formula, space group, method, result
GaHoO3, Cmcm, DFT (r2SCAN), atomic volume 11 Å3/atom
Al3Pt5, Pbam, DFT (r2SCAN), magnetic moment per atom 0.0 μB/atom